Computed values

Crystal & Symmetry & Theory & Result \\
\hline
francium lead fluoride FrPb2F5 & I4/mmm & r2SCAN+rVV10 & mean Bader charge (Fr) 0.93 e; mean Bader charge (Pb) 1.56 e; mean Bader charge (F) -0.81 e \\
terbium rhodium iodide Tb7RhI12 & R-3 & r2SCAN+rVV10 & mean Bader charge (Tb) 1.63 e; mean Bader charge (Rh) -3.00 e; mean Bader charge (I) -0.70 e \\
uranium nickel boride U2Ni21B6 & Fm-3m & DFT-r2SCAN & mean Bader charge (U) 1.25 e; mean Bader charge (Ni) -0.03 e; mean Bader charge (B) -0.31 e \\
Y4N2Se2S & C2/m & DFT-r2SCAN & mean Bader charge (Y) 1.99 e; mean Bader charge (N) -1.85 e; mean Bader charge (Se) -1.41 e; mean Bader charge (S) -1.46 e \\
Nb-Mo-Pt compound Nb6MoPt & Pm-3 & DFT-r2SCAN & mean Bader charge (Nb) 0.53 e; mean Bader charge (Mo) -1.04 e; mean Bader charge (Pt) -2.14 e \\
strontium platinum bismuth antimonide Sr2Pt4BiSb3 & P-4m2 & DFT-r2SCAN & mean Bader charge (Sr) 1.46 e; mean Bader charge (Pt) -1.04 e; mean Bader charge (Bi) 0.40 e; mean Bader charge (Sb) 0.29 e \\
Cu(AsF6)F & Imma & DFT-r2SCAN & mean Bader charge (Cu) 1.48 e; mean Bader charge (As) 3.26 e; mean Bader charge (F) -0.68 e \\
NaBeMnSe3 & Cmcm & DFT-r2SCAN & mean Bader charge (Na) 0.87 e; mean Bader charge (Be) 1.64 e; mean Bader charge (Mn) 1.21 e; mean Bader charge (Se) -1.24 e \\
Ra4VN4 & P-1 & r2SCAN+rVV10 & mean Bader charge (Ra) 1.22 e; mean Bader charge (V) 1.85 e; mean Bader charge (N) -1.68 e \\
zirconium aluminum boride ZrAl2B28 & P1 & DFT-r2SCAN & mean Bader charge (Zr) 1.73 e; mean Bader charge (Al) 2.24 e; mean Bader charge (B) -0.22 e \\
Sr-Pd-Bi compound SrPdBi & I41md & r2SCAN+rVV10 & mean Bader charge (Sr) 1.43 e; mean Bader charge (Pd) -0.82 e; mean Bader charge (Bi) -0.61 e \\
lanthanum neptunium oxide La3NpO7 & P-1 & r2SCAN+U & mean Bader charge (La) 2.15 e; mean Bader charge (Np) 2.66 e; mean Bader charge (O) -1.30 e \\
V-Co-Ni compound VCo15Ni4 & P4/mmm & DFT-r2SCAN & mean Bader charge (V) 1.05 e; mean Bader charge (Co) -0.01 e; mean Bader charge (Ni) -0.22 e \\
Rb2LiRuBr6 & C2/m & r2SCAN+rVV10 & mean Bader charge (Rb) 0.87 e; mean Bader charge (Li) 0.90 e; mean Bader charge (Ru) 0.92 e; mean Bader charge (Br) -0.59 e \\
La2IrPdSi4 & Amm2 & DFT-r2SCAN & mean Bader charge (La) 1.54 e; mean Bader charge (Ir) -2.02 e; mean Bader charge (Pd) -1.18 e; mean Bader charge (Si) 0.03 e \\
Ba-Pt-Cu compound Ba6Pt2Cu & C2/m & r2SCAN+rVV10 & mean Bader charge (Ba) 0.83 e; mean Bader charge (Pt) -1.80 e; mean Bader charge (Cu) -1.35 e \\
rubidium calcium mercury bromide Rb3CaHg2Br9 & P-3m1 & r2SCAN+rVV10 & mean Bader charge (Rb) 0.89 e; mean Bader charge (Ca) 1.53 e; mean Bader charge (Hg) 0.79 e; mean Bader charge (Br) -0.64 e \\
cesium protactinium uranium selenide Cs2PaUSe6 & Fm-3m & r2SCAN+rVV10 & mean Bader charge (Cs) 0.81 e; mean Bader charge (Pa) 2.16 e; mean Bader charge (U) 2.01 e; mean Bader charge (Se) -0.96 e \\
C14H15BrN2O2 & C2 & r2SCAN+rVV10 & mean Bader charge (C) 0.27 e; mean Bader charge (H) 0.08 e; mean Bader charge (O) -1.23 e; mean Bader charge (N) -1.30 e; mean Bader charge (Br) -0.04 e \\
lithium palladium oxide Li8PdO6 & R-3 & DFT-r2SCAN & mean Bader charge (Li) 0.88 e; mean Bader charge (Pd) 1.38 e; mean Bader charge (O) -1.40 e \\
silver technetium fluoride Ag2TcF6 & P42/mnm & DFT-r2SCAN & mean Bader charge (Ag) 0.84 e; mean Bader charge (Tc) 2.40 e; mean Bader charge (F) -0.68 e \\
Ta2Te4O13 & P-1 & DFT-r2SCAN & mean Bader charge (Ta) 3.09 e; mean Bader charge (Te) 2.47 e; mean Bader charge (O) -1.23 e \\
TlCu(CO3)(OH) & P63/m & r2SCAN+U+rVV10 & mean Bader charge (Tl) 0.77 e; mean Bader charge (Cu) 1.28 e; mean Bader charge (H) 0.57 e; mean Bader charge (C) 2.35 e; mean Bader charge (O) -1.24 e \\
LiPuOSe & P4/nmm & DFT-r2SCAN & mean Bader charge (Li) 0.87 e; mean Bader charge (Pu) 2.00 e; mean Bader charge (O) -1.32 e; mean Bader charge (Se) -1.55 e \\